DFT results

crystal; space group; case; functional; remark; result
FrCuF₃; #140; -; PBEsol; -; formation enthalpy -2.0 eV/atom
wurtzite indium(III) phosphide; -; Ru at the In position, 1 in 24; PET-OMAD-S (machine-learned potential); -; energy of substitution 1.6 eV
ZnHfO₃; #148; -; r2SCAN; doubtful; directionally averaged hole effective mass (harmonic mean) 1.613 mₑ
A15 triniobium germanide; #223; Al at the Nb position, 1 in 24; r2SCAN; doubtful: the average over energy may be far from the value at the Fermi level itself, and can even change the other way; N(E) within ~0.4 eV of EF 0.852 states/eV per atom
HfZr₂N(100) slab; #71; 9.9 Å film; optB88-vdW; -; N(E) within ~0.2 eV of EF 0.813 states/eV per atom
Ba₄Ti₃O₁₀; #42; -; HSE06; -; "computed widest DOS gap near the Fermi level EF 3.954 eV; computed HOMO-LUMO energy gap ΔEHL 3.954 eV"
Hf₂RuSi₂; #12; neutral Hf-site vacancy (15-fold site), 30-atom cell; r2SCAN; -; N(E) within ~0.4 eV of EF 0.467 states/eV per atom
HfTeSe₄; #10; freestanding sheet, 1 layer; r2SCAN+D3(BJ); -; electron affinity χ 4.5 eV
VCo₂Si₃; #160; Pt at the Co position (next to 7 Si and 1 V), 1 in 8; HSE06; -; N(E) within ~0.4 eV of EF 0.201 states/eV per atom
In2GaAlP2As2; C2; -; SevenNet-0 (machine-learned potential); -; "S-wave velocity of the polycrystalline material 2.428 km s⁻¹; θD from the mean sound velocity 277.4 K"
Y₅Bi₄S(001) slab; #87; 9.2 Å film; HSE06; -; N(E) within ~0.2 eV of EF 0.235 states/eV per atom
Hf₅ZrP₂As₂; #38; -; HSE06; -; "N(E) within ~0.4 eV of EF 0.358 states/eV per atom; enthalpy of mixing ΔH_mix from the Cmcm end members Hf₃PAs and Zr₃PAs 4.466 meV/atom"